DFT results

With rev-vdW-DF2//r²SCAN+rVV10, we obtain for the reaction O-H* + Mo(NtBu)2(NMe2)2 → O-Mo(NtBu)2(NMe2)* + HNMe2 (Mo(NtBu)2(NMe2)2 = bis(tert-butylimido)bis(dimethylamido)molybdenum) on hydroxylated monoclinic ZrO2 (-111) surface with a bridging OH density of 4.5 nm⁻² (simulation cell cross-section 1.33 nm²) (remark: r2SCAN+rVV10 missed its lab check on barriers; a lower path may exist) a saddle-point energy relative to the isolated reactants of -1.12 eV.
Calculations on substitutional Se on the O site in sapphire (Al2O3) (net spin moment: 1 μB for charge +5, 0 μB for charge +4) with HSE (remark: it has rearranged away from the named sites; an unsure charge correction; such barriers missed their lab check, and real ones can be far lower) yield a classical activation energy for hole capture at charge +4, from the CC diagram of 0.01 eV and a Marcus-theory energy barrier to hole capture, initial charge +4 of 0.01 eV.
With PBEsol on r²SCAN geometries, we obtain for substitutional Na on the Si site in Ti5Si3 [P63/mcm, hexagonal] (chemical-potential range limited by precipitation of the pure elements or by vacancies forming spontaneously, without other compounds as competing phases) (remark: not checked against measurements) a heat of solution of bulk sodium at the Ti-rich limit of 3.59 eV and a heat of solution of bulk sodium at the Si-rich limit of 5.83 eV.
Calculations on gaseous GaMe2(OPh)⁺ (doublet, cation of: dimethyl(phenoxo)gallium) with ωB97X-D3(BJ) yield a ZPE of 4.547 eV.